Simulation summary

Task: estimate the G0W0@ωB97X-D3(BJ)//ωB97X-D3(BJ) result for gaseous Cr(CO)3 (name: tricarbonylchromium) (remark: not checked against measurements; a ground state's spin is unsure).
Answer: binding energy of occupied level 7 (counted from the highest, with levels of like energy grouped) 14.6 eV, binding energy of occupied level 8 (counted from the highest, with levels of like energy grouped) 15.3 eV, binding energy of occupied level 9 (counted from the highest, with levels of like energy grouped) 15.5 eV, binding energy of occupied level 10 (counted from the highest, with levels of like energy grouped) 15.9 eV, binding energy of occupied level 11 (counted from the highest, with levels of like energy grouped) 16.1 eV and binding energy of occupied level 12 (counted from the highest, with levels of like energy grouped) 18.5 eV